| formula | method | remark | thermochemical threshold energy at 0 K [eV] |
|---|---|---|---|
| gas-phase dissociative electron attachment e⁻ + RhMe(CO)3 → Rh(CO)3 + CH3⁻ | PBE0-D3(BJ)//ωB97X-D3(BJ) | not checked against measurements | 2.38 |
| the gas-phase dissociative ionization e⁻ + CH3I → CH2I⁺ + H + 2 e⁻ | B2GP-PLYP-D3(BJ)//ωB97X-D3(BJ) | this method's mean absolute error is over its lab check's limit | 12.51 |
| gas-phase dissociative ionization e⁻ + SiEt(NMe2)3 → SiEt(NMe2)2 + NMe2⁺ + 2 e⁻ | PBE0-D3(BJ)//ωB97X-D3(BJ) | not checked against measurements; a ground state's spin is unsure; the ion is taken intact, though it has a lower isomer | 12.61 |
| gas-phase dissociative electron attachment e⁻ + SiMe2(OMe)2 → SiMe2(OMe)⁻ + OCH3 | ωB97M-V//ωB97X-D3(BJ) | not checked against measurements | 4.19 |